According to PBEsol ΔSCF on r²SCAN+rVV10 geometries, an N atom (in C6H18N3Zr; bonded to 2 C and Zr; one of 3 alike) of the adsorbed product of the step O-H* + Zr(NMe2)4 → O-Zr(NMe2)3* + HNMe2 on α-cristobalite SiO2(101) with 4.9 single silanols per nm² (coverage 0.61 per nm²) (remark: its lab check passed, but had no case like this; the product may have lower forms) has a N 1s BE (vs. E_vac of the adsorbate-free surface, one-point calibration to experiment) of 403.31 eV.

According to r²SCAN ΔSCF on r²SCAN+rVV10 geometries, a surface N atom (bonded to H and Si, and to Hf of the adsorbate; donating an H bond to N; level with the adsorbate-free surface's top heavy atom) beside the adsorbed product of the step N-H* + Hf(NMe2)4 → N-Hf(NMe2)3* + HNMe2 on β-Si3N4(10-10) surface with 4.5 NH2 and 4.5 NH groups per nm² (coverage 0.76 per nm²) (remark: its lab check passed, but had no case like this; the product may have lower forms) has a N 1s BE (vs. E_vac of the adsorbate-free surface, one-point calibration to experiment) of 400.61 eV, a N 1s chemical shift referenced to the substrate's own N 1s line of -0.74 eV, an initial-state component of the N 1s binding energy shift with respect to the substrate line of -0.83 eV and a N 1s XPS shift due to final-state effects, measured from the substrate's own peak of 0.09 eV.